Simulation summary

[PBEsol on HSE06 geometries] α-Al2O3 [R-3c], Al-site Nb, charge 0, spin 1, about C3 symmetry, nucleus: Al with 6 O at 1.84 to 2.00 Å, 3.49 Å from the atom with the most spin, mean of 3 alike (remark: the isotropic part lacks core polarization): isotropic ²⁷Al HFCC = 10.2 MHz, ²⁷Al dipolar hyperfine coupling b (A∥ = a_iso + 2b) = 0.79 MHz
[r2SCAN ΔSCF on r2SCAN+rVV10 geometries] bare (001) surface of monoclinic HfO2, surface Hf atom (bonded to 4 O, and to 2 F of the adsorbate; 0.9 Å below the adsorbate-free surface's top heavy atom) beside reacted NF3 (split into N (on O) and 3 × F (on Hf)), 0.95 nm⁻² coverage (remark: its lab check passed, but had no case like this; the surface is metastable, as it has a lower form; its calibration, in a metal, may not carry over; other products may be lower; less sure for a transition metal in a compound): Hf 4f7/2 BE (vs. E_vac of the adsorbate-free surface, one-point calibration to experiment) = 22.42 eV
[r2SCAN+rVV10//rev-vdW-DF2] reaction Cu(P(CH3)3)(acac)(g) + [AlCl3]2(g) + 2 H2(g) → CuAl(s) + Al(acac)Cl2(g) + P(CH3)3(g) + 4 HCl(g), acac: acetylacetonate (remark: this method missed its lab check, putting depositions too far uphill): E_elec(products) − E_elec(reactants) = 2.37 eV, free energy of reaction, ΔGr, at 200 °C and a partial pressure of 1 bar for each gas = 1.01 eV, free energy of reaction, ΔGr, at 300 °C and a partial pressure of 1 bar for each gas = 0.74 eV, free energy of reaction, ΔGr, at 400 °C and a partial pressure of 1 bar for each gas = 0.48 eV
[HSE06-D3(BJ)//r2SCAN+rVV10] hydroxylated bixbyite In2O3(111), with 3.4 bridging OH per nm², reaction O-H* + ZrCl4 → O-ZrCl3* + HCl (first ligand exchange), computational cell spanning 1.78 nm^2 (remark: r2SCAN+rVV10 missed its lab check on barriers; no saddle was found): ΔE‡ relative to the adsorbed reactants = 2.09 eV
[LAK on r2SCAN geometries] non-crystalline Ga-Zn oxide of metal composition Ga:Zn = 1:5, O atom (bonded to 4 Zn; 2.46 Å from the defect) at an O vacancy holding one H (charge -1; as H on metal; the missing O was bonded to 1 Ga and 3 Zn; nearest metals Ga at 1.6 Å, Zn at 1.7 Å, Zn at 2.1 Å, Zn at 2.2 Å and Zn at 3.0 Å) (remark: such values missed their lab check; a learned potential made the glass; it may ionize in a larger cell; metals trap two of the electrons, and in HSE06 such forms are almost never as stable as charge +1): ¹⁷O C_Q = 2.28 MHz
[rev-vdW-DF2] amorphous SiO2 with a surface OH density of 4.1 nm⁻², band of the rock of CH3 bonded to C (mixed with the N-C stretch of CH2 bonded to C and N; C-C stretch of CH3 bonded to C; the 3rd highest in wavenumber of 4 such; one mode per cell) at the reacting site after the step O-H* + Hf(NEtMe)4 → O-Hf(NEtMe)3* + HNEtMe, slab model with a cell area of 1.5 nm² (remark: not checked against measurements; one small patch, and a learned potential made the glass; the product may have lower forms): absolute IR intensity A per cell (E-field perpendicular to the surface) = 4.4 km/mol
[ωB97M-V/SMD//B3LYP-D4] Ge-Si bond oxidation of the SiGe model cluster Ge(OH)3-SiH3 by aqueous peroxyacetic acid/HF, +3 explicit H2O, [preassociated etchant] = 1 M, stepwise oxidation (remark: this method missed its lab check; the change with temperature is unreliable; ωB97M-V's barriers for Ge and SiGe are far above those from measured etch rates): Gibbs free energy barrier at 80 °C (largest rise from the reactants or any preceding minimum, including off-path minima) = 76.0 kJ/mol, decadic logarithm of the Eyring–Polanyi rate per bond in s⁻¹ at 80 °C with the pre-formed etchant complex at 1 mol dm⁻³ = 1.6
[DD-PBE0 on HSE06 geometries] monoclinic ZrO2, Zr-site Ca complexed with interstitial H, charge 0, spin 1/2, about C1 symmetry, nucleus: Zr with 7 O at 2.07 to 2.23 Å, 3.56 Å from the atom with the most spin, mean of 2 alike (remark: this charge is never the stable one; the isotropic part lacks core polarization): anisotropic component (A∥ − A_iso)/2 of the ⁹¹Zr hyperfine tensor = -0.56 MHz